1. Pt₄GeSi₃ (R3m): PET-OMat-S (machine-learned potential) E_form -0.5 eV per atom
2. SnPb2S3 (I4/mmm), +1.5% uniaxial strain along [001]: PBE strain-induced change in total energy 2.093 meV per atom, σ (uniaxial, tension positive) 1.637 GPa
3. 1T-PdTe₂, at 2 GPa: r2SCAN (remark: without LO-TO splitting) highest-frequency Γ mode without LO–TO splitting 183 cm-1
4. Cs₂Au₂Zr₂PN₃ (Fmm2): PET-OMAD-S (machine-learned potential) (remark: without LO-TO splitting) highest-frequency Γ mode without LO–TO splitting 739 cm-1
5. Mg₅ZnO₆ (C2/m), +2% biaxial strain in the (001) plane: PBE lattice constant a 10.19 Å, b lattice parameter 3.076 Å, cell length c 8.435 Å, mass density 3.933 g/cm^3, average distance from each atom to its closest neighbor 2.104 Å, smallest first-neighbour distance of oxygen 2.095 Å
6. CoCuSi₂ (Pmc2₁): MACE-MPA-0 (machine-learned potential) V/N 12 Å³ per atom
7. HfZrSb₂ICl, atomically thin sheet: HSE03 (remark: doubtful) vacuum work function 4.7 eV
8. AlB2-type VB2 (P6/mmm): PBE E_form -0.7 eV per atom; vs lab value: formation enthalpy = -203.76 kJ/mol (298 K)